Computed values

gas-phase dissociative electron attachment e⁻ + InMe(dmp) → InMe + dmp⁻, dmp: 3-dimethylaminopropyl by r2SCAN-D4//ωB97X-D3(BJ) (remark: not checked against measurements) => 0 K thermochemical threshold energy 1.62 eV
RuAl intermetallic (Pm3̄m), O interstitial migration, at the highest-energy saddle point for 3D diffusion, O coordinated by 3 Al and 2 Ru by r²SCAN => minimum O-Al distance 1.81 Å, minimum O-Ru distance 2.02 Å, distance between the O atom and the closest Ru site of the perfect lattice 1.56 Å, O jump distance 2.11 Å
CuAl₂ intermetallic (I4/mcm), V_Cu–I complex by r2SCAN+rVV10 on rescaled r2SCAN geometries (remark: not checked against measurements; the small cell strains the interstitial, raising its energy) => log10 of the vacancy-to-host-atom ratio at which half of the iodine is trapped at 100 °C -30.9, log10 of the vacancy-to-host-atom ratio at which half of the iodine is trapped at 400 °C -17.4, log10 of the vacancy-to-host-atom ratio at which half of the iodine is trapped at 800 °C -11.2
4H-CSi, Cᵢ-P(Si) pair, 4H polytype, charge +1, Cs symmetry, local vibrational mode: the 2nd highest of 4, mainly a stretch of C-P by PBEsol at r2SCAN's lattice (remark: the ground state's spin is unsure) => vibrational frequency in the harmonic approximation 1010 cm⁻¹
reaction Ru(tmm)* → Ru* + tmm* on Ru(10-11), tmm: trimethylenemethane by rev-vdW-DF2 (remark: this method missed its lab check; an earlier saddle may be higher) => E_a from the adsorbed reactant 0.28 eV
SiH3 adsorbed on Mo(110) precovered with 1.7 (CH3)3CN per nm², 1.75 nm² cell by optB88-vdW//rev-vdW-DF2 (remark: the same calculation in rev-vdW-DF2 missed its lab check on clean surfaces; an adsorbed state may be short-lived) => formation energy referenced to gas-phase SiH₄ and H₂ -2.05 eV
molybdenum silicide MoSi₂ (I4/mmm), freestanding nanowire (growth direction [001], diameter 0.77 nm), 27-atom Mo₉Si₁₈ repeat unit, axial transport at 300 K by r²SCAN (remark: not checked against measurements) => ballistic conductance 5.95 G₀, Sharvin conductance per unit cross section G_Sh/A 0.998 ×10¹⁵ S/m², conductance per unit cross section relative to bulk in the ballistic limit 8.33, bulk-normalized conductivity (CRTA, same τ as bulk) 6.33
otherwise H-covered Ge(001)-2×1, reaction SiCl4(g) → SiCl3* + Cl* (dissociative adsorption) at the two atoms of one dimer (bare Ge and bare Ge), 2.56 nm² cell by transition-state theory on HSE06-D3(BJ)//r2SCAN+rVV10 (remark: r2SCAN+rVV10 missed its lab check on barriers) => log10 of the reaction rate per free site in s⁻¹ from the gas at 1 Torr and 300 °C 1.8, log10 of the reaction rate per free site in s⁻¹ from the gas at 1 Torr and 400 °C 1.8, log10 of the reaction rate per free site in s⁻¹ from the gas at 1 Torr and 500 °C 1.8, log₁₀ of the first-order rate constant for reaction from the adsorbed state, in s⁻¹, at 300 °C 7.6, log₁₀ of the first-order rate constant for reaction from the adsorbed state, in s⁻¹, at 400 °C 8.3, log₁₀ of the first-order rate constant for reaction from the adsorbed state, in s⁻¹, at 500 °C 8.7
wurtzite AlN with Zn on 8.33% of the cation sites and Zr on 8.33% of the cation sites, stress-free, one quasi-random Al40Zn4Zr4N48 cell, uniform polarization reversal through the layered hexagonal structure by r²SCAN (remark: not checked against measurements) => energy barrier for polarization reversal 199.5 meV per formula unit, end-point energy difference of the switching path (final minus initial) at fixed dopant arrangement 1.1 meV per formula unit, P_sp (half the switching charge along c) 124.9 μC cm⁻²
gas-phase dissociative ionization e⁻ + Si(OH)2(OEt) → Si(OH)2 + OEt⁺ (rearranged) + 2 e⁻ by B2GP-PLYP-D3(BJ)//ωB97X-D3(BJ) (remark: not checked against measurements) => 0 K thermochemical threshold energy 9.17 eV
baddeleyite-type HfO₂, Nᵢ-Hᵢ pair, charge +1, spin 1/2, about C1 symmetry, nucleus: Hf with 7 O at 2.07 to 2.29 Å and 1 N at 2.69 Å, 2.69 Å from the atom with the most spin by HSE06 (remark: this charge is never the stable one; the isotropic part lacks core polarization) => ¹⁷⁷Hf isotropic hyperfine parameter a_iso -6.17 MHz, b(¹⁷⁷Hf) in A∥ = a + 2b 0.28 MHz
self-trapped holes (a peroxide at charge +2) in amorphous In-Ga-Zn oxide (In:Ga:Zn = 10:1:1), on atoms within a few Å of an O site at the top of the valence band, originally bonded to Zn at 1.99 Å, In at 2.00 Å, In at 2.05 Å by r²SCAN (remark: a learned potential made the glass; not checked against measurements, and a related check on crystals missed; one site in one model; includes a lasting rearrangement of the glass; the holes would rather be in the valence band) => (0/+2) thermodynamic transition level below the conduction band edge 1.20 eV, (0/+2) thermodynamic transition level above the valence band edge -0.10 eV